Simulation summary

| Crystal | Case | Theory | Remark | Result |
|---|---|---|---|---|
| c-[C(C(CH2)(CH3))CHCHC(CH3)CHCH]* + O* → c-[C(C(CH2)2)CHCHC(CH3)CHCH]* + OH* on Ru(10-15) | - | harmonic transition-state theory on r2SCAN+rVV10//rev-vdW-DF2 | the same calculation in rev-vdW-DF2 missed its lab check on barriers | log10(k_f/s⁻¹) at 200 °C, per site at unit coverages -2.4; log10(k_f/s⁻¹) at 300 °C, per site at unit coverages 0.3; log10(k_f/s⁻¹) at 400 °C, per site at unit coverages 2.1; lg(k_rev/s⁻¹) at 300 °C, site-normalised, unit coverages -1.0 |
| the reaction CCHCHCHCC* → CCCHCHCC* + H* on Mo(111) | - | harmonic transition-state theory on optB88-vdW//rev-vdW-DF2 | the same calculation in rev-vdW-DF2 missed its lab check on barriers | decadic logarithm of the forward rate coefficient in s⁻¹ at 200 °C 7.1; decadic logarithm of the forward rate coefficient in s⁻¹ at 300 °C 8.2; decadic logarithm of the forward rate coefficient in s⁻¹ at 400 °C 9.0; lg(k_rev/s⁻¹) at 300 °C, site-normalised, unit coverages 2.7 |
| reaction Ir(acac)(CO)2* → Ir(acac)(CO)* + CO* on Ir(111) precovered with 1.2 acac per nm² | 1.61 nm² cell, acac: acetylacetonate | harmonic transition-state theory on RPBE//rev-vdW-DF2 | may be too fast, as any rise to the separated fragments isn't counted | decadic logarithm of the forward rate coefficient in s⁻¹ at 200 °C 10.0; decadic logarithm of the forward rate coefficient in s⁻¹ at 300 °C 10.7; decadic logarithm of the forward rate coefficient in s⁻¹ at 400 °C 11.2; log10 γ (reaction probability per gas-phase collision with the surface, no blocking by the layer, 300 °C) -5.7 |
| CH2NH2(a) → CH2(a) + NH2(a) on the tungsten (110) surface | - | harmonic transition-state theory on r2SCAN+rVV10//rev-vdW-DF2 | the same calculation in rev-vdW-DF2 missed its lab check on barriers | decadic logarithm of the forward rate coefficient in s⁻¹ at 200 °C 6.0; decadic logarithm of the forward rate coefficient in s⁻¹ at 300 °C 7.3; decadic logarithm of the forward rate coefficient in s⁻¹ at 400 °C 8.3; lg(k_rev/s⁻¹) at 300 °C, site-normalised, unit coverages -4.2 |
| CH3CHCHC* → CH2CHCHC* + H* step on ruthenium/silicon-terminated CsCl-type RuSi(110) | - | harmonic transition-state theory on r2SCAN+rVV10//rev-vdW-DF2 | the same calculation in rev-vdW-DF2 missed its lab check on barriers | decadic logarithm of the forward rate coefficient in s⁻¹ at 200 °C 2.9; decadic logarithm of the forward rate coefficient in s⁻¹ at 300 °C 4.7; decadic logarithm of the forward rate coefficient in s⁻¹ at 400 °C 5.9; lg(k_rev/s⁻¹) at 300 °C, site-normalised, unit coverages 8.9 |
| elementary step TiCl2* + H* → TiCl* + HCl* on C49-phase TiSi2(021) with Si termination (axis order a < c < b) | - | harmonic transition-state theory on RPBE//rev-vdW-DF2 | only an estimate, as no saddle converged | log10(k_f/s⁻¹) at 200 °C, per site at unit coverages 3.4; log10(k_f/s⁻¹) at 300 °C, per site at unit coverages 5.4; log10(k_f/s⁻¹) at 400 °C, per site at unit coverages 6.8; lg(k_rev/s⁻¹) at 300 °C, site-normalised, unit coverages 12.3 |
| Al(CH3)3F(a) → Al(CH3)2F(a) + CH3(a) on the rhodium (111) surface | - | harmonic transition-state theory on RPBE//rev-vdW-DF2 | a bond is so stretched that an adsorbate may be little more than its pieces; a pose with a barely broken bond is lower; the path may not begin at the reactant's pose; DFT didn't follow the whole path | decadic logarithm of the forward rate coefficient in s⁻¹ at 200 °C 7.4; decadic logarithm of the forward rate coefficient in s⁻¹ at 300 °C 8.0; decadic logarithm of the forward rate coefficient in s⁻¹ at 400 °C 8.5 |
| reaction AlH(iPr-amd)* → AlH* + iPr-amd* on Co(0001) | iPr-amd: N,N'-diisopropylacetamidinate | harmonic transition-state theory on r2SCAN+rVV10//rev-vdW-DF2 | the same calculation in rev-vdW-DF2 missed its lab check on barriers; its magnetic state may differ from rev-vdW-DF2's | decadic logarithm of the forward rate coefficient in s⁻¹ at 200 °C 9.5; decadic logarithm of the forward rate coefficient in s⁻¹ at 300 °C 10.1; decadic logarithm of the forward rate coefficient in s⁻¹ at 400 °C 10.5; lg(k_rev/s⁻¹) at 300 °C, site-normalised, unit coverages 6.4 |